DFT results

- tetragonal AgPbSeF (P4/nmm), under biaxial strain of -1.5% in the (001) plane, other dimensions fixed: DFT-PBEsol minimum optical phonon frequency ω_min at the Γ point (imaginary modes negative) 44.26 1/cm, average ε_∞ 10.50, orientationally averaged refractive index in the long-wavelength limit 3.240